Computed values

| Formula | Symmetry | System | Functional | Reflectance R at λ = 589 nm [%] | Index of refraction n for 589 nm light | Imaginary part of the refractive index at 589 nm | Index of refraction n for 193 nm light | Imaginary part of the refractive index at 193 nm |
|---|---|---|---|---|---|---|---|---|
| SnSTe | Pmc2$_1$ | - | rev-vdW-DF2 | 41.02 | 3.246 | 1.996 | 1.139 | 2.130 |
| tetragonal WO$_3$ | P4/nmm | Fe$_{\mathrm{W}}$ defect, dopant: Fe, 25% | HLE17 | 24.86 | 2.690 | 0.838 | 0.637 | 1.103 |
| KIn2ClBr2 | I4/mmm | Ca substituting for K, 1 in 5 | r²SCAN | 14.29 | 2.213 | 0.067 | 1.496 | 1.159 |
| ordered ZrSe$_{0.25}$S$_{0.75}$ | C2 | - | GGA-PBEsol | 46.08 | 3.324 | 2.442 | 2.526 | 2.178 |